Simulation summary

ZB GaAs, complex formed by Se incorporated on the As sublattice and the Ga vacancy, charge 0, spin 1, about Cs symmetry, nucleus: As with 4 Ga at 2.45 to 2.47 Å, 4.08 Å from the atom with the most spin, mean of 2 alike / DD-PBE0 on HSE06 geometries (remark: the ground state is unsure; the isotropic part lacks core polarization) / isotropic ⁷⁵As hyperfine coupling a 6.13 MHz / axial ⁷⁵As hyperfine coupling b (A∥ = a + 2b) 9.11 MHz